Simulation summary

CrCuMn2O4F4 (Immm); PET-OMat-S (machine-learned potential) (remark: doubtful: it includes the strain energy of another functional's geometry); ΔE_mix vs. Cmmm CuMnO2F2 and Cmmm CrMnO2F2: 18.33 meV per atom